Ga2N3Y (space group P-3m1, no. 164)
functional: PBE
calculated band gap: 1.13 eV

Ge4OS3 (space group Pm, no. 6), -2.4% uniaxial strain along [010], other dimensions held
functional: HSE06@PBE
remark: doubtful: differences from other cells or methods may come from unequal k-meshes, smearings or other settings
calculated band gap: 1.11 eV

Sb8Se9Te3 (space group Pm, no. 6), +0.5% uniaxial strain along [010]
functional: HSE06
calculated band gap: 0.85 eV

Ge2HfTi (space group Pmma, no. 51), -1.5% biaxial strain in the (001) plane
functional: PBE
calculated band gap: 0.00 eV

cadmium oxide (space group P4/nmm, no. 129), on the lattice of SnO
functional: HSE06+SOC
calculated band gap: 0.00 eV
lab value: unstrained CdO (Fm-3m): optical gap 2.1 eV (mostly optical values, may exceed electronic gap)

GeSi3 (space group R3m, no. 160), +3% biaxial strain in the (0001) plane
functional: HSE06@PBE
calculated band gap: 0.88 eV

Nb3W3Co6Ag (space group Cm), +6.75% shear strain between [010] and [001]
functional: r2SCAN
calculated band gap: 0.00 eV

MgPbS3Zn (space group Imm2, no. 44)
functional: PBE
calculated band gap: 0.70 eV

WVSe4 (space group P21/c), no spin
functional: RPBE
calculated band gap: 0.00 eV

AlGaN3Y (space group Cm, no. 8), -1.5% uniaxial strain along [100]
functional: HSE06@PBE
calculated band gap: 3.69 eV

Al3As2P (space group Imm2, no. 44)
functional: LAK
calculated band gap: 2.15 eV

monoclinic rubidium dihydrogen phosphate (space group P21/c, no. 14)
functional: HSE06@PBE
calculated band gap: 6.89 eV

GaN2Y (space group R-3m, no. 166)
functional: B3LYP
calculated band gap: 3.14 eV

AsMgNa (space group P4/nmm, no. 129)
functional: r2SCAN
calculated band gap: 1.70 eV

HfZr2O6 (space group P-3m1)
functional: HSE06
calculated band gap: 5.12 eV

rock-salt magnesium sulfide, +1.5% biaxial strain in the (111) plane
functional: HSE06@PBE
calculated band gap: 3.70 eV